Calculated properties

According to r2SCAN+rVV10, a Si atom (bonded to 2 H, and to O of the surface) of intact adsorbed SiH2 on amorphous Al$_2$O$_3$ with a surface OH density of 7.2 nm⁻² (at a coverage of 0.90/nm²) (remark: one small patch, and a learned potential made the glass; the surface is metastable, as it has a lower form; at best metastable, as a reacted form is lower; a bond of the surface opens) has a min. Si-H bond distance of 1.51 Å, a longest Si–H bond length of 1.53 Å, an interatomic distance of the Si-O bond (adsorbate to substrate) of 1.86 Å and a height h above the top non-H atom of the adsorbate-free slab of -0.3 Å.